Simulation summary

a single Fe adatom on Pd(100) was studied in RPBE (remark: the same calculation in r2SCAN+rVV10 missed its lab check on metal adatoms; the slab's magnetism may be an artefact), where its ΔE_ads from the free atom (negative = exothermic) equals -4.069 eV.
an isolated Ag adatom on Cu(110) under 3% biaxial tensile strain was studied in RPBE (remark: the same calculation in r2SCAN+rVV10 missed its lab check on metal adatoms), where its ΔE_ads from the free atom (negative = exothermic) equals -2.158 eV.
Within DFT-PBEsol, Si_1 on Nb(110) (remark: not checked against measurements) is found to have a ΔE_ads from the free atom (negative = exothermic) of -5.390 eV.
an isolated Mn adatom on Ir(111) under 3% biaxial tensile strain was studied in DFT-PBEsol (remark: the same calculation in r2SCAN+rVV10 missed its lab check on metal adatoms), where its ΔE_ads from the free atom (negative = exothermic) equals -4.421 eV.
an isolated Ti adatom on Au(111) under 3% biaxial tensile strain was studied in r2SCAN+rVV10 (remark: this method missed its lab check on metal adatoms; the adatom is metastable, as it's lower once it enters or rearranges the surface; functionals disagree on its spin), where its ΔE_ads from the free atom (negative = exothermic) equals -3.925 eV.
Within DFT-PBEsol, single-atom Zn on monolayer h-BN (remark: the same calculation in r2SCAN+rVV10 missed its lab check on metal adatoms) is found to have a ΔE_ads from the free atom (negative = exothermic) of -0.049 eV.
Within DFT-PBEsol, Y_1 on Ta(110) (remark: the same calculation in r2SCAN+rVV10 missed its lab check on metal adatoms) is found to have a ΔE_ads from the free atom (negative = exothermic) of -5.199 eV.
Ag_1 on Al(100) was studied in DFT-PBEsol (remark: the same calculation in r2SCAN+rVV10 missed its lab check on metal adatoms), where its ΔE_ads from the free atom (negative = exothermic) equals -3.027 eV.
Within rev-vdW-DF2, a single phosphorus adatom on a bare AlN(10-10) surface (remark: not checked against measurements) is found to have a ΔE_ads from the free atom (negative = exothermic) of -2.926 eV.
a single Ga adatom on TiN(111), with a full layer of O in the places of the next N was studied in RPBE (remark: the same calculation in r2SCAN+rVV10 missed its lab check on metal adatoms; an idealized termination), where its ΔE_ads from the free atom (negative = exothermic) equals -2.222 eV.
Within DFT-PBEsol, a single B adatom on Zn(0001) (remark: not checked against measurements; the adatom is metastable, as it's lower once it enters or rearranges the surface; the adatom is partly embedded, or the surface buckles under it) is found to have a ΔE_ads from the free atom (negative = exothermic) of -3.631 eV.
Within r2SCAN+rVV10, a single germanium adatom on a bare NiAl(110) surface (remark: not checked against measurements) is found to have a ΔE_ads from the free atom (negative = exothermic) of -4.159 eV.
a single Ta adatom on Ru(0001) under 1.5% of biaxial tension was studied in DFT-PBEsol (remark: the same calculation in r2SCAN+rVV10 missed its lab check on metal adatoms), where its ΔE_ads from the free atom (negative = exothermic) equals -8.747 eV.
Within r2SCAN+rVV10, an isolated Ru adatom on Ag(111) under 3% biaxial tensile strain (remark: this method missed its lab check on metal adatoms) is found to have a ΔE_ads from the free atom (negative = exothermic) of -2.699 eV.
Within HSE06+D3(BJ)//r2SCAN+rVV10, a lone rhodium adatom on monolayer MoSe2 (remark: the same calculation in r2SCAN+rVV10 missed its lab check on metal adatoms) is found to have a ΔE_ads from the free atom (negative = exothermic) of -2.501 eV.
a single S adatom on Re(0001) was studied in DFT-PBEsol (remark: not checked against measurements), where its ΔE_ads from the free atom (negative = exothermic) equals -6.294 eV.
Within rev-vdW-DF2, a single platinum adatom on a bare ZrN(100) surface (remark: the same calculation in r2SCAN+rVV10 missed its lab check on metal adatoms; the program warned about an electronic state) is found to have a ΔE_ads from the free atom (negative = exothermic) of -5.077 eV.
a single W adatom on Ti(0001) was studied in DFT-PBEsol (remark: the same calculation in r2SCAN+rVV10 missed its lab check on metal adatoms; the program warned about an electronic state; functionals disagree on its spin), where its ΔE_ads from the free atom (negative = exothermic) equals -6.806 eV.
Within rev-vdW-DF2, a single H adatom on bare cubic TaN(100), distorted (remark: not checked against measurements; a soft, vacancy-free slab, unlike the real crystal) is found to have a ΔE_ads from the free atom (negative = exothermic) of -2.882 eV.
Within rev-vdW-DF2, an isolated Ru atom adsorbed on the bare (101) facet of anatase TiO2 (remark: the same calculation in r2SCAN+rVV10 missed its lab check on metal adatoms; it lies within the top layers, so is no ordinary adatom) is found to have a ΔE_ads from the free atom (negative = exothermic) of -3.745 eV.
a single Al adatom on Rh(111) under 1.5% of biaxial compression was studied in r2SCAN+rVV10 (remark: this method missed its lab check on metal adatoms; the slab's magnetism may be an artefact), where its ΔE_ads from the free atom (negative = exothermic) equals -4.653 eV.
a single F adatom on Os(0001) was studied in r2SCAN+rVV10 (remark: not checked against measurements), where its ΔE_ads from the free atom (negative = exothermic) equals -3.945 eV.
Within r2SCAN+rVV10, a single vanadium adatom on a bare GaN(10-10) surface (remark: this method missed its lab check on metal adatoms; a lower site may have been missed; the adatom is metastable, as it's lower once it enters or rearranges the surface; functionals disagree on its spin) is found to have a ΔE_ads from the free atom (negative = exothermic) of -3.540 eV.
a single W adatom on Pt(111) with a quarter monolayer of S was studied in r2SCAN+rVV10 (remark: this method missed its lab check on metal adatoms; the program warned about an electronic state; the added element's arrangement is assumed), where its ΔE_ads from the free atom (negative = exothermic) equals -6.611 eV.